{"compound": "amorphous Ta2O5 with 4.7 OH per nm²", "system": "reaction Hf(NMe2)4 → Hf(NMe2)3* + NMe2* (Hf(NMe2)4 = tetrakis(dimethylamido)hafnium), 1.27 nm² cell", "method": "r2SCAN+rVV10", "remark": "crowded by its periodic images; one patch of a glass that a learned potential made; the slab has a lower form", "Bader atomic charge of the Ta atom taking part in the reaction, at the transition state [e]": 2.98, "Bader atomic charge of the O atom taking part in the reaction, at the transition state [e]": -1.29, "Bader atomic charge of the Hf atom taking part in the reaction, at the transition state [e]": 2.43, "Bader atomic charge of the N atom taking part in the reaction, at the transition state [e]": -1.25}